Computed values

WC gives Cs2La2SSe3 (space group P3m1, no. 156) (+1.5% (0001) biaxial strain) a volume of 34.7 Å³ per atom.
HSE06 hybrid DFT predicts that K2HgSiSSe3 (space group Cm, no. 8) has a mean distance from the K site to its 4 nearest neighbours of 3.242 Å.
MACE-MPA-0 (machine-learned potential) predicts that δ-Pd2Al3 (space group P-3m1, no. 164) has a lowest optical phonon at the zone centre (negative if imaginary) of 124.5 cm⁻¹.
r2SCAN+D3(BJ) gives GaAl3PN2As (space group Pm) a volume of 15.2 Å³ per atom.
r2SCAN meta-GGA gives HfTaWMo (space group Pmmm, no. 47) (at the lattice parameters of TiTaWMo) a mean distance to the nearest neighbour of 2.759 Å and a mean distance from the Hf site to its 8 nearest neighbours of 2.766 Å.
EV93 gives RbSr2O6At (space group R-3) a computed band gap of 1.67 eV.
r2SCAN meta-GGA gives PdNi4AlP (space group P4/mmm, no. 123) a resistivity from phonons at 300 K (in the basal plane) of 14.54 μΩ cm, a resistivity from phonons at 300 K (along c) of 8.659 μΩ cm, an electron-phonon coupling constant λ of 0.100 and an electrons' mean free path at 300 K of 25.83 nm.
DFT (PBEsol) gives ZnCd5S4Te2 (space group P1, no. 1) an energy of formation of -0.55 eV per atom.